First-principles data

SCAN+rVV10 gives WTe3Se8 (R-3m) (at 2 GPa) a calculated Eg of 0.00 eV.
DFT (PBEsol) gives tetragonal Mg4AlSn (P4/mmm, tetragonal) a formation energy from the elements of -0.02 eV atom⁻¹.
PET-MAD-S 1.6 (machine-learned potential) gives tetragonal AlB2N3 (I-4m2, tetragonal) (at p = 3 GPa) an average lattice thermal conductivity at room temperature of 215.2 W/(m·K), a phonon thermal conductivity perpendicular to the c-axis at room temperature of 249.1 W/(m·K) and an isotopically pure lattice thermal conductivity κ_pure at room temperature, averaged over x, y and z of 231.5 W/(m·K).
DFT-LDA gives trigonal Ti3Zn2Ga (P-3m1, trigonal) a calculated Eg of 0.00 eV.